{"formula": "TiNbAl2", "sg": "I-4m2", "xc": "r2SCAN", "in-plane ρ_0 × λ (⊥ c) [10⁻¹⁶ Ω m²]": 14.97, "ρλ along the c-axis [10⁻¹⁶ Ω m²]": 11.02}
{"formula": "B11 ZrAg", "sg": "P4/nmm", "case": "at 12 GPa", "xc": "PBEsol", "in-plane ρ_0 × λ (⊥ c) [10⁻¹⁶ Ω m²]": 10.83, "ρλ along the c-axis [10⁻¹⁶ Ω m²]": 14.39}
{"formula": "Ti", "sg": "P6/mmm", "case": "at 12 GPa", "xc": "r2SCAN", "in-plane ρ_0 × λ (⊥ c) [10⁻¹⁶ Ω m²]": 12.96, "ρλ along the c-axis [10⁻¹⁶ Ω m²]": 13.83}
{"formula": "VNbC2", "sg": "P-6m2", "xc": "r2SCAN", "in-plane ρ_0 × λ (⊥ c) [10⁻¹⁶ Ω m²]": 10.88, "ρλ along the c-axis [10⁻¹⁶ Ω m²]": 5.875}
{"formula": "kotulskite (PdTe)", "sg": "P63/mmc", "case": "-0.75% biaxial strain in the (0001) plane", "xc": "r2SCAN", "in-plane ρ_0 × λ (⊥ c) [10⁻¹⁶ Ω m²]": 13.58, "ρλ along the c-axis [10⁻¹⁶ Ω m²]": 7.197, "energy difference ΔE with respect to the unstrained lattice [meV per atom]": 1.193, "mean in-plane stress σ_∥ (positive = tensile) [GPa]": -1.161}
{"formula": "gamma-zirconium monohydride", "xc": "r2SCAN", "in-plane ρ_0 × λ (⊥ c) [10⁻¹⁶ Ω m²]": 20.74, "ρλ along the c-axis [10⁻¹⁶ Ω m²]": 8.749}
{"formula": "ruthenium aluminide (RuAl)", "sg": "P3m1", "xc": "PBEsol", "in-plane ρ_0 × λ (⊥ c) [10⁻¹⁶ Ω m²]": 10.66, "ρλ along the c-axis [10⁻¹⁶ Ω m²]": 23.57}
{"formula": "trigonal dititanium carbide", "sg": "R-3m", "xc": "r2SCAN", "in-plane ρ_0 × λ (⊥ c) [10⁻¹⁶ Ω m²]": 10.10, "ρλ along the c-axis [10⁻¹⁶ Ω m²]": 19.69}
{"formula": "Ag3LaB2", "sg": "P6/mmm", "xc": "PBEsol", "in-plane ρ_0 × λ (⊥ c) [10⁻¹⁶ Ω m²]": 12.43, "ρλ along the c-axis [10⁻¹⁶ Ω m²]": 8.199, "ν (Hill average)": 0.311, "v_L (polycrystal) [km/s]": 4.857, "S-wave velocity of the polycrystalline material [km/s]": 2.542, "Debye temperature derived from elastic moduli [K]": 339.5}
{"formula": "B2 LaMg", "case": "-2% uniaxial strain along [001]", "xc": "r2SCAN", "in-plane ρ_0 × λ (⊥ c) [10⁻¹⁶ Ω m²]": 15.04, "ρλ along the c-axis [10⁻¹⁶ Ω m²]": 15.68, "energy difference ΔE with respect to the unstrained lattice [meV per atom]": 0.889, "uniaxial stress σ (positive in tension) [GPa]": -0.482}
{"formula": "VNbN2", "sg": "P-6m2", "xc": "PBEsol", "in-plane ρ_0 × λ (⊥ c) [10⁻¹⁶ Ω m²]": 44.63, "ρλ along the c-axis [10⁻¹⁶ Ω m²]": 72.21}
{"formula": "In", "sg": "I4/mmm", "xc": "r2SCAN", "in-plane ρ_0 × λ (⊥ c) [10⁻¹⁶ Ω m²]": 6.742, "ρλ along the c-axis [10⁻¹⁶ Ω m²]": 7.754}
{"formula": "rock-salt tantalum monocarbide", "sg": "Fm-3m", "case": "+1.6% biaxial strain in the (001) plane, other dimensions held", "xc": "PBEsol", "in-plane ρ_0 × λ (⊥ c) [10⁻¹⁶ Ω m²]": 7.059, "ρλ along the c-axis [10⁻¹⁶ Ω m²]": 7.051, "energy difference ΔE with respect to the unstrained lattice [meV per atom]": 14.80, "mean in-plane stress σ_∥ (positive = tensile) [GPa]": 13.02}
{"formula": "body-centered cubic vanadium", "case": "-1% biaxial strain in the (001) plane", "xc": "r2SCAN", "in-plane ρ_0 × λ (⊥ c) [10⁻¹⁶ Ω m²]": 3.470, "ρλ along the c-axis [10⁻¹⁶ Ω m²]": 3.510, "energy difference ΔE with respect to the unstrained lattice [meV per atom]": 1.939, "mean in-plane stress σ_∥ (positive = tensile) [GPa]": -2.418}
{"formula": "body-centered cubic rubidium", "case": "+2.4% biaxial strain in the (111) plane, other dimensions held", "xc": "PBEsol", "in-plane ρ_0 × λ (⊥ c) [10⁻¹⁶ Ω m²]": 25.64, "ρλ along the c-axis [10⁻¹⁶ Ω m²]": 25.79, "energy difference ΔE with respect to the unstrained lattice [meV per atom]": 2.041, "mean in-plane stress σ_∥ (positive = tensile) [GPa]": 0.153}
{"formula": "Ru3TaNb2", "sg": "P4/mmm", "xc": "PBEsol", "in-plane ρ_0 × λ (⊥ c) [10⁻¹⁶ Ω m²]": 7.381, "ρλ along the c-axis [10⁻¹⁶ Ω m²]": 8.085, "ν (Hill average)": 0.378, "v_L (polycrystal) [km/s]": 5.368, "S-wave velocity of the polycrystalline material [km/s]": 2.374, "Debye temperature derived from elastic moduli [K]": 319.8}